First-principles data

Within PBEsol ΔSCF on r²SCAN+rVV10 geometries, a C atom (bonded to 3 H and C; one of 3 alike) of intact adsorbed AlEt3 on α-cristobalite SiO2(101) with OSiMe3 and OH coverages of 2.4 and 2.4 nm⁻² (coverage 0.61 per nm²) (remark: its lab check passed, but had no case like this; one of several forms of this termination) is found to have a core-level C 1s binding energy (from the vacuum level of the adsorbate-free surface, calibrated to one measured line) of 288.92 eV.

Within r²SCAN with HSE06 band edges, the point defect Ti_Nb in zeta-Nb2O5 (in the growth that favours it most, with chemical potentials relative to the elements of -7.8 eV for Ti and -7.36 eV for Nb) (remark: not checked against measurements) is found to have a formation energy with Fermi level at valence band top (charge +3) of -1.43 eV, a formation energy with Fermi level at valence band top (charge +2) of -0.39 eV, a formation energy with Fermi level at valence band top (charge +1) of 0.82 eV, a formation energy with Fermi level at valence band top (charge 0) of 2.04 eV, a formation energy with Fermi level at valence band top (charge -1) of 2.95 eV and a formation energy with Fermi level in mid gap of 0.92 eV.

Within transition-state theory on r²SCAN+rVV10, the reaction Hf(NMe2)4 → Hf(NMe2)3* + NMe2* (Hf(NMe2)4 = tetrakis(dimethylamido)hafnium) on W(110)-(2×1)-O (0.5 ML, threefold hollow sites) (1.13 nm² cell, gas at 10 Pa) (remark: this method missed its lab check on sticking probabilities; no saddle was found; the adsorbed molecule has a nearly broken bond; the product can fall back, so it assumes a further step that takes 1 s) is found to have a log10 of the net rate per site in s⁻¹, ignoring competing reactions (150 °C) of 4.1, a log10 of the net rate per site in s⁻¹, ignoring competing reactions (250 °C) of 4.1, a log10 of the net rate per site in s⁻¹, ignoring competing reactions (350 °C) of 4.0 and a log10 of the net rate per site in s⁻¹, ignoring competing reactions (450 °C) of 1.8.

an individual NH3 molecule on an unsupported, one-atom-thick h-BN membrane perforated by removing one six-atom ring, with each of the 6 rim atoms bonded to one hydrogen atom (chemisorbed) was studied in r²SCAN+rVV10 (remark: the molecule pulls one of the sheet's atoms from its place; one such state, which may not be the lowest), where its net spin moment equals 0.00 μB.

Phosphorus atoms randomly occupying silicon lattice sites in NiSi (Pnma) (12.0 per 100 lattice sites, or 24% of the Si sites) was studied in r²SCAN on PBEsol geometries, where its rough share of the projected density of states at the Fermi level (on Ni) equals 79 %, its rough share of the projected density of states at the Fermi level (on Si) equals 13 % and its rough share of the projected density of states at the Fermi level (on P) equals 7 %.

electron-impact ion-pair formation from gas-phase IrOCl3 giving IrOCl2⁺ and Cl⁻ was studied in PBE0-D3(BJ)//ωB97X-D3(BJ) (remark: not checked against measurements), where its thermochemical threshold energy at 0 K equals 8.25 eV.

Cu(100) under 3% of biaxial compression was studied in RPBE, where its work function equals 4.38 eV.

Within r²SCAN+rVV10//rev-vdW-DF2, Si-terminated IrSi(011) with adsorbed cyclo[C(CH2CH3)(SiH2)CHCHCHCH] (axes b < a < c) (remark: the same calculation in rev-vdW-DF2 missed its lab check) is found to have a formation energy (against CH4(g), SiH4(g) and H2(g)) of 4.82 eV.

Within r²SCAN+rVV10, Ir grown pseudomorphically on Pd(111) (3 monolayers) (remark: the program warned about an electronic state; the slab's magnetism may be an artefact) is found to have a work function of 5.52 eV, a shortest distance from the first layer to substrate Pd of 2.74 Å, a Bader charge per atom of the first layer of -0.01 e, a magnitude of the top layer's Hirshfeld spin moment per atom of 0.04 μB and a top layer's d-band centre relative to the Fermi level of -2.24 eV.

A surface Ru atom (bonded to 6 Al and 4 Ru, and to 2 C and Co of the adsorbate; 0.2 Å above the adsorbate-free surface's top heavy atom) beside intact adsorbed dicobalt hexacarbonyl tert-butylacetylene on bare RuAl(110) surface (coverage 1.00 per nm²) was studied in r²SCAN+rVV10 (remark: at best metastable, as a reacted form is lower), where its bond length Ru-Co (to the adsorbate) equals 2.63 Å.

Within ωB97M-V//ωB97X-D3(BJ), the gas-phase dissociation GaMe2(nBu) → GaMe(nBu) + CH3 (remark: not checked against measurements) is found to have a bond dissociation energy at 0 K of 3.25 eV.

Within rev-vdW-DF2 with HSE06 band edges, the point defect Ru_i in ZnO (with the pure elements as reservoirs) (remark: a lower state may be missing; not checked against measurements) is found to have a formation energy with Fermi level in mid gap of 4.20 eV and a most stable charge with Fermi level in mid gap of 2 e.

aniline adsorbed on bare α-Al2O3(0001) (coverage 0.73 per nm², intact) was studied in r²SCAN+rVV10, where its net Bader charge on the adsorbate equals 0.04 e and its vacuum level shift on adsorption equals -0.88 eV.

gaseous SeO3 (name: selenium trioxide) was studied in binary-encounter-Bethe (BEB) theory on Hartree-Fock orbitals with an ωB97M-V threshold (remark: not checked against measurements), where its electron-impact ionization rate coefficient (Maxwellian electrons, kT = 2 eV) equals 4e-17 m³/s, its electron-impact ionization rate coefficient (Maxwellian electrons, kT = 3 eV) equals 5.1e-16 m³/s, its electron-impact ionization rate coefficient (Maxwellian electrons, kT = 5 eV) equals 4.8e-15 m³/s and its electron-impact ionization rate coefficient (Maxwellian electrons, kT = 10 eV) equals 3.3e-14 m³/s.

the gas-phase reaction Sn(nPr)4 → SnH(nPr)3 + propene was studied in CCSD(T)//PBE0-D3(BJ) (remark: not checked against measurements), where its reaction enthalpy at 298 K equals 103.3 kJ/mol.

The reaction TaCl5 → TaCl4* + Cl* at a full inhibitor layer of (dimethylamino)trimethylsilane (bound by SiMe3(NMe2) → SiC5H14N* + ½ H2; 2.0 per nm²), less one molecule per cell, on bare molybdenum(110) (1.54 nm² cell) was studied in optB88-vdW//r²SCAN+rVV10 (remark: not checked against measurements), where its transition-state energy (relative to the separated reactants) equals -4.45 eV, its activation barrier (from the adsorbed state) equals 0.01 eV and its reaction energy (from the separated reactants to the adsorbed products) equals -4.49 eV.

S substituting for Si at the (111) coherent twin boundary in Si (Fd-3m) (charge 0, relative to its site in the bulk) was studied in r²SCAN (VASP) (remark: not checked against measurements), where its site energy (1.2 Å from the fault's middle, in hexagonal stacking) equals 0.023 eV, its site energy (2.0 Å from the fault's middle, in cubic stacking) equals -0.144 eV, its site energy (4.3 Å from the fault's middle, in cubic stacking) equals 0.049 eV, its site energy (5.1 Å from the fault's middle, in cubic stacking) equals 0.026 eV and its site energy (7.5 Å from the fault's middle, in cubic stacking) equals -0.002 eV.

The reaction O-H* + MoO2Cl2 → O-MoO2Cl* + HCl on amorphous WO3 surface bearing 4.1 OH groups per square nanometer, a model of the native oxide on W metal (1.46 nm² cell, gas at 10 Pa) was studied in transition-state theory on HSE06-D3(BJ)//r²SCAN+rVV10 (remark: r2SCAN+rVV10 missed its lab check on sticking probabilities; a lower path may exist; one patch of a glass that a learned potential made; other bonds change too), where its Arrhenius activation energy of the reaction from the adsorbed state (250 °C) equals 0.45 eV, its log10 of the rate constant of the reaction from the adsorbed state in s⁻¹ (250 °C) equals 7.7, its log10 of the reverse rate constant in s⁻¹ (250 °C) equals 10.5 and its log10 of the reaction probability per collision (250 °C) equals -1.9.

The point defect Ir_Si in GeSi3 (P-4m2) (an ordered alloy, on the 1c site with 4 Si neighbours at a mean 2.36 Å) was studied in HSE06 (remark: this method missed its lab check), where its highest stable charge equals 1 e and its lowest stable charge equals -1 e.

Within scalar-relativistic Hartree-Fock, an isolated system of one neutral arsenic atom and one neutral silver atom (lowest electronic state found, spin-unrestricted) (remark: the basis may hold a barely bound electron too tightly; unlike r2SCAN's) is found to have a net number of unpaired spins (0.35 Å apart) of 2.

OH⁻-mediated Si–N bond breaking in the Si(OH)3-NH2 cluster model of silicon nitride in water (4 further explicit waters, etchant at 1 mol/L, associative path) was studied in ωB97M-V/SMD//B3LYP-D4 (remark: this method missed its lab check; ωB97M-V's Si-N barriers are far below those from measured etch rates), where its gas-phase electronic part of the Gibbs energy barrier at 25 °C equals 62.0 kJ/mol, its continuum solvation part of the Gibbs energy barrier at 25 °C equals -2.6 kJ/mol, its zero-point part of the Gibbs energy barrier at 25 °C equals -8.6 kJ/mol, its thermal enthalpy part of the Gibbs energy barrier at 25 °C equals 1.2 kJ/mol and its entropic (-TΔS) part of the Gibbs energy barrier at 25 °C equals -4.8 kJ/mol.

an O vacancy with added N near the interface of orthorhombic Hf0.5Zr0.5O2(100) on amorphous SiO2 (0.7 Å into the orthorhombic Hf0.5Zr0.5O2 from interface 1) was studied in r2SCAN (remark: one site in one model; includes a wider rearrangement of the stack; the same calculation in HSE06 missed its lab check), where its transition level above valence band of orthorhombic Hf0.5Zr0.5O2 (+3/+1) equals 1.59 eV and its transition level above valence band of orthorhombic Hf0.5Zr0.5O2 (+1/-1) equals 2.02 eV.

Within RPBE//r²SCAN+rVV10, initially bare (100)-oriented MgO after a surface uptake of 5.7 × 10¹⁴ HF/cm² (1.41 nm² cell) (remark: a rebuilt layer, which a real surface needn't reach) is found to have a shift of the vacuum level from the unmodified surface (against the potential deep in the slab) of -0.81 eV.

the aqueous conversion of [MnCl(OH)(H2O)4] (octahedral, sextet) to [MnCl(OH)(H2O)3] (trigonal bipyramidal, sextet) (balanced by liquid water) was studied in ωB97M-V/SMD//B3LYP-D4 with 12 explicit outer waters and a learned potential's vibrations (remark: not checked against measurements; unsure by about 10 kJ/mol), where its standard Gibbs energy change at 25 °C equals 2.0 kJ/mol.